low-density amorphous structure of InGaZnO₄ at 5.24 grams per cubic centimetre, In atom (with a share of the trapped electrons; neighbours O at 2.10, 2.20, 2.25 and 2.63 Å; nearest metal In at 2.83 Å; 4.36 Å from the defect) at interstitial H (charge -1; as a hydroxyl; nearest metals Zn at 2.5 Å, Zn at 2.6 Å, In at 2.8 Å, Ga at 2.9 Å and Zn at 3.1 Å) by r²SCAN ΔSCF (remark: not checked against measurements; a learned potential made the glass; the structure isn't a minimum in HSE06; metals trap two of the electrons, and in HSE06 such forms are almost never as stable as charge +1; without the cell's charged background, about 0.2 eV higher per unit of positive charge) → In 3d XPS binding energy shift vs. the mean over In atoms in the defect-free film 0.00 eV